First-principles data

[transition-state theory on rev-vdW-DF2//r2SCAN+rVV10] hydroxylated (-111) surface of monoclinic HfO2 with terminal and bridging OH coverages of 2.3 and 2.3 nm⁻², respectively, reaction Mo(CO)6 → Mo(CO)5* + CO, in-plane cell area 1.31 nm², pressure of the gas 10 Pa (remark: not checked against measurements; with estimated vibrations): Arrhenius activation energy for product desorption into the gas phase at 250 °C = 0.52 eV, log10 of the desorption rate constant of the gaseous product in s⁻¹ at 250 °C = 10.8